{"formula": "MnTaSe2Te2", "sg": "P-6m2", "case": "nickel atom occupying a manganese lattice site, site fraction 1/4", "xc": "rVV10", "remark": "not the ground state", "D(E) averaged from about 0.4 eV below to about 0.4 eV above E_F [states/eV per atom]": 0.578, "spin polarization around the Fermi energy [%]": 4.82, "total spin moment m_s of the cell [μ_B]": 7.89, "maximum site-projected spin moment [μ_B]": 2.738}
{"formula": "Cr3NiSb4", "sg": "P-3m1", "xc": "LDA", "D(E) averaged from about 0.4 eV below to about 0.4 eV above E_F [states/eV per atom]": 0.752, "spin polarization around the Fermi energy [%]": 1.66, "maximum site-projected spin moment [μ_B]": 2.413}
{"formula": "Y3SbAs2", "sg": "Immm", "xc": "GGA-PBE", "D(E) averaged from about 0.4 eV below to about 0.4 eV above E_F [states/eV per atom]": 0.151, "free-carrier plasma energy averaged over all directions [eV]": 2.417, "ρ_0λ averaged over transport directions [10⁻¹⁶ Ω m²]": 57.68, "ΔE_mix vs. Fm-3m YSb and Fm-3m YAs [meV per atom]": 27.22}
{"formula": "YbScSi2", "sg": "Amm2", "case": "ε_biaxial = +0.75%, strain plane (100) in the ordered-cell basis", "xc": "PW91", "D(E) averaged from about 0.4 eV below to about 0.4 eV above E_F [states/eV per atom]": 1.512}
{"formula": "MnP-type PtSi", "case": "gallium atom occupying a silicon lattice site, 6.25% Ga-doped", "xc": "optB88-vdW", "D(E) averaged from about 0.4 eV below to about 0.4 eV above E_F [states/eV per atom]": 0.225}
{"formula": "ordered Si0.5Sn0.5", "sg": "R3m", "case": "gallium atom occupying a silicon lattice site (next to 3 Si and 1 Sn), 6.25% Ga-doped", "xc": "GGA-PBEsol", "D(E) averaged from about 0.4 eV below to about 0.4 eV above E_F [states/eV per atom]": 0.104}
{"formula": "TaW3S4Se4", "sg": "P3m1", "case": "neutral sulfur vacancy (site 3 of 4), 36 atoms per supercell", "xc": "GGA-PBEsol", "D(E) averaged from about 0.4 eV below to about 0.4 eV above E_F [states/eV per atom]": 0.209}
{"formula": "ordered Hf0.5Zr0.25Ti0.25N", "sg": "P2/m", "case": "oxygen atom occupying a nitrogen lattice site (next to 3 Hf, 2 Ti and 1 Zr), 25% O-doped", "xc": "SCAN", "D(E) averaged from about 0.4 eV below to about 0.4 eV above E_F [states/eV per atom]": 0.337}
{"formula": "HfPdBi", "sg": "I4mm", "case": "neutral hafnium-on-bismuth antisite defect, 27 atoms per supercell", "xc": "GGA-PBE", "D(E) averaged from about 0.4 eV below to about 0.4 eV above E_F [states/eV per atom]": 0.623}
{"formula": "GaAl5N3As3", "sg": "P3m1", "case": "neutral aluminum-on-arsenic antisite defect (next to 1 Al and 3 Ga), 48 atoms per supercell", "xc": "GGA-PBEsol", "D(E) averaged from about 0.4 eV below to about 0.4 eV above E_F [states/eV per atom]": 0.112}
{"formula": "ordered HgS0.5Te0.5", "sg": "R3m", "case": "bismuth atom occupying a tellurium lattice site, site fraction 1/7", "xc": "r²SCAN", "D(E) averaged from about 0.4 eV below to about 0.4 eV above E_F [states/eV per atom]": 0.166}
{"formula": "ζ′-Au5Sn", "sg": "R32", "case": "zinc atom occupying a tin lattice site, site fraction 1/4", "xc": "LDA", "remark": "doubtful", "D(E) averaged from about 0.4 eV below to about 0.4 eV above E_F [states/eV per atom]": 0.316}
{"formula": "alpha-ThSi2-type LaSi2", "xc": "LDA", "D(E) averaged from about 0.4 eV below to about 0.4 eV above E_F [states/eV per atom]": 0.499}
{"formula": "Si5C", "sg": "Imm2", "case": "neutral silicon vacancy (next to 1 C), 30 atoms per supercell", "xc": "PBE+D3(BJ)", "D(E) averaged from about 0.4 eV below to about 0.4 eV above E_F [states/eV per atom]": 0.174}
{"formula": "ZrMoS4", "sg": "P-6m2", "case": "arsenic atom occupying a sulfur lattice site (next to 3 Zr), site fraction 1/16", "xc": "PBE+D3(BJ)", "D(E) averaged from about 0.4 eV below to about 0.4 eV above E_F [states/eV per atom]": 0.302}
{"formula": "Zr2TaC", "sg": "P63/mmc", "case": "oxygen atom occupying a carbon lattice site, 12.5% O-doped", "xc": "r²SCAN", "D(E) averaged from about 0.4 eV below to about 0.4 eV above E_F [states/eV per atom]": 0.766}